Calculated properties

an extra Ge atom in organosilicate glass (SiCOH) with CH2 as a quarter of its bridges, charge +2, mean over cells' lowest sites / r2SCAN (remark: this method missed its lab check; the glass is a bond-switching model) / shortest Ge–X distance (X = any atom): 2.02 angstrom